Calculated properties

1. Mg3PAs [Pmm2], neutral Mg vacancy (site 1 of 3), 30 atoms per supercell, pure elements as reference: PBE+D3 (remark: doubtful: it includes the strain energy of another functional's geometry) formation energy 2.4 eV
2. orthorhombic PtSi [Pnma], (010) surface, 5.5 Å film: DFT (PBE) work function 4.8 eV [experimental value: PtSi (Pnma): work function = 5.4 eV (300 K)]